With ωB97X-D3(BJ), we obtain for gaseous SnEt2Cl2⁻ (doublet, anion of: dichlorodiethyltin) an energy of zero-point vibrations of 3.585 eV. Calculations on the gas-phase dissociative ionization e⁻ + CHF2CF2CH2F → CHF2CFCH2F + F⁺ + 2 e⁻ (parent molecule: 1,1,2,2,3-pentafluoropropane) with ωB97M-V//ωB97X-D3(BJ) yield a thermodynamic threshold (T = 0 K) of 22.47 eV. Calculations on an O atom (neighbours Ga at 1.83 Å (which has 4 O), Zn at 1.94 Å (4 O), In at 2.10 Å (5 O); 3.05 Å from the defect) at an O vacancy (charge +2; the missing O was bonded to 1 In, 2 Ga and 1 Zn; nearest metals Ga at 2.1 Å, Ga at 2.2 Å, In at 2.7 Å, Ga at 3.0 Å and Zn at 3.1 Å) in amorphous mixed oxide of indium, gallium and zinc in the atomic proportions 2:1:1 (spectral broadening 1 eV, measured ZnO peak used as the energy calibration standard) with r2SCAN with a full core hole (remark: such values missed their lab check; a learned potential made the glass; includes a lasting rearrangement of the glass) yield an oxygen K-edge photoabsorption onset (defined by σ reaching 0.25 Mb) of 531.85 eV, an O K-edge absorption centroid position in the 528–548 eV window of 538.53 eV, an E_peak (O K-edge XAS, peak 1 of 4) of 534.0 eV, an E_peak (O K-edge XAS, 2nd of 4 peaks) of 535.7 eV, an energy of the 3rd of 4 peaks in the O K-edge XAS spectrum of 538.6 eV and a photon energy of the 4th of 4 absorption maxima at the oxygen K edge of 546.3 eV. With r2SCAN, we obtain for tetragonal (P42/nmc) ZrO2 with Y on 6.25% of the cation sites and compensating vacancies on 1.56% of the O sites, with the dopants filling adjacent cation planes in turn, normal to the polar phase's c axis (stress-free, Zr30Y2O63 cell) a ⟨ε_∞⟩ of 5.00. Calculations on the aqueous equilibrium [Zn(C4H5O6)(H2O)4]⁺ + H2O ⇌ [Zn(C4H4O6)(H2O)5] + H⁺ (ligand, in any protonation state: L-tartrate) with ωB97M-V/C-PCM//B3LYP-D4 with no outer waters and a literature proton hydration energy (remark: the same calculation in ωB97M-V/SMD missed its lab check) yield a pKa (25 °C) of -1.3. Calculations on a free pair of neutral technetium and rhodium atoms (lowest state identified, spin-unrestricted SCF) with scalar-relativistic LDA (remark: unlike r2SCAN's) yield a N_α − N_β at R = 0.35 Å of 2, a N_α − N_β at R = 0.45 Å of 0.00, a N_α − N_β at R = 0.6 Å of 4, a N_α − N_β at R = 1.3 Å of 0.00 and a N_α − N_β at R = 1.8 Å of 0.00. Calculations on the gas-phase dissociation ZnCl(OMe)⁻ → Zn(OMe)⁻ + Cl with ωB97M-V//ωB97X-D3(BJ) (remark: not checked against measurements) yield a dissociation energy D_0 of 3.56 eV. Calculations on the gas-phase reaction Zr(OMe)3(OiPr) → ZrH(OMe)3 + Me2CO with transition-state theory on ωB97M(2)//ωB97M-V (remark: not checked against measurements; the saddle lies below the separated products) yield a base-10 logarithm of the high-pressure limiting rate constant (in s⁻¹) at 200 °C of -8.1, a base-10 logarithm of the high-pressure limiting rate constant (in s⁻¹) at 300 °C of -4.4 and a base-10 logarithm of the high-pressure limiting rate constant (in s⁻¹) at 400 °C of -1.8. With r2SCAN+rVV10, we obtain for EtSH adsorbed on β-Si3N4(0001) with 6.0 OH and 6.0 NH per nm² (undissociated, 0.67 molecules/nm²) (remark: the surface is metastable, as it has a lower form) a surface deformation energy of 0.10 eV, an E(adsorbate in adsorbed geometry) − E(relaxed free adsorbate) of 0.00 eV, an interaction energy between the deformed adsorbate and the deformed surface of -0.64 eV and a nonlocal dispersion contribution to the adsorption energy of -0.26 eV. With ωB97M-V/SMD//B3LYP-D4, we obtain for F⁻-induced Ge-Ge bond breaking in Ge(GeH₃)₃-GeH₃ (a germanium cluster model) in water (explicit solvation by 3 extra waters, 1 molar etchant, direct channel, not via an adduct) (remark: this method missed its lab check) a Gibbs energy change ΔG for forming the prereaction complex from the separated reactants at 25 °C of 33.3 kJ/mol, a G_rel of the intermediate after bond scission and attachment of a new group to the center (25 °C, reference: separated reactants) of 144.0 kJ/mol, a Gibbs free energy of TS2 (Ge–O bond formation with H transfer) relative to the separated reactants at 25 °C of 169.9 kJ/mol and a relative free energy of the product complex (PC) at 25 °C, with the sum of the isolated reactants set to zero of 82.6 kJ/mol. With transition-state theory on PBE0-D3(BJ), we obtain for the gas-phase reaction SiEt4 + H2S → SiEt3(SH) + C2H6 (remark: not checked against measurements; the barrier from the reactants' complex may be much higher) a common logarithm of the pseudo-unimolecular rate constant in s⁻¹ at 200 °C with the co-reactant at 100 Pa of -18.8, a common logarithm of the pseudo-unimolecular rate constant in s⁻¹ at 300 °C with the co-reactant at 100 Pa of -15.0 and a common logarithm of the pseudo-unimolecular rate constant in s⁻¹ at 400 °C with the co-reactant at 100 Pa of -12.3. With ωB97M-V/SMD//B3LYP-D4, we obtain for aqueous-phase Si-C bond scission by acidic hydrolysis (H₃O⁺) in the Si(OH)₃-CH₂SiH₃ cluster model of SiC or SiCO (explicit solvation by 6 extra waters, 1 molar etchant, direct channel, not via an adduct) (remark: this method missed its lab check; probably too high, as the hydronium must stay beside the bond) a gas-phase electronic contribution to ΔG‡ at 25 °C of 62.0 kJ/mol, a continuum solvation term of the activation Gibbs energy ΔG‡ at 25 °C of 42.8 kJ/mol, a ZPE contribution to ΔG‡ at 25 °C of -1.2 kJ/mol, a ΔH‡_thermal (25 °C, excl. ZPE) of -0.2 kJ/mol and an activation entropy term −TΔS‡ at 25 °C of 53.8 kJ/mol. With r2SCAN+rVV10//rev-vdW-DF2, we obtain for CCHCHCHC(C)CHC* → CCHC(C)CHCHCC* + H* on Ru(0001) precovered with 2.0 CN/nm² (surface cell area 1.02 nm²) (remark: the same calculation in rev-vdW-DF2 missed its lab check on clean surfaces' barriers) an E_a from the adsorbed reactant of 1.53 eV, an E_a,rev (from separately adsorbed products) of 1.11 eV and an E_TS(covered) − E_TS(clean), both relative to the gas phase of 0.27 eV. With harmonic transition-state theory on optB88-vdW//rev-vdW-DF2, we obtain for the reaction Al(N(CH3)2)2(EtCp)* → Al(N(CH3)2)(EtCp)* + N(CH3)2* on Al-terminated RuAl(100) (remark: the same calculation in rev-vdW-DF2 missed its lab check on barriers) a log10 k_fwd (s⁻¹) at 200 °C of 4.5, a log10 k_fwd (s⁻¹) at 300 °C of 6.1, a log10 k_fwd (s⁻¹) at 400 °C of 7.2, a log10 of the reverse rate coefficient in s⁻¹ per surface site at 300 °C, for unit coverages of the reacting species of 9.9 and a log10 of the reaction probability per incident gas molecule at 300 °C of 0.0. Calculations on a primary N recoil in AlN (aluminum nitride) [P6₃mc, hexagonal] (wurtzite phase, 20.6 eV PKA bonded to 4 Al, 192 atoms, T = 0 K, launched ~3° off [11-20] and 38° off the vector to a bonded neighbor, aimed to miss the N atom 3.1 Å ahead by 0.2 Å, one MD run) with HSE06 on r2SCAN geometries (remark: not checked against measurements) yield a stored energy E_stored of the displacement damage after structural relaxation of 9.02 eV. Calculations on the etch step (*Ge)2(*GeH)GeH + H2O(g) → (*Ge)2(*GeH)Ge(OH) + H2(g) (H2O replacing H) on H/Ge(100)-(2×1) with H-Ge-Ge-H dimers (1.28 nm² surface cell) with rev-vdW-DF2//r2SCAN+rVV10 (remark: r2SCAN+rVV10 missed its lab check on barriers) yield an energy barrier from the adsorbed reactants to the transition state of 1.73 eV, a transition state energy E_TS referenced to the free reactants of 1.49 eV, a reverse barrier from the adsorbed products of 1.60 eV and an overall activation barrier including desorption (largest uphill energy difference from any state to a later one) of 1.73 eV.